Computed values

[r2SCAN meta-GGA] Co diffusion in bulk Ir (remark: this method missed its lab check): energy of the substitutional Co above the most stable state of Co there = 0.00 eV, energy of the pair of substitutional Co and a vacancy on Ir sites above the most stable state of Co there = 1.66 eV
[RPBE] Co diffusion along the Σ7 (0001) twist grain boundary in hcp Ru (remark: the same calculation in r2SCAN missed its lab check): energy of the substitutional Co above the most stable state of Co there = 0.00 eV, energy of the pair of substitutional Co and a vacancy on Ru sites above the most stable state of Co there = 1.73 eV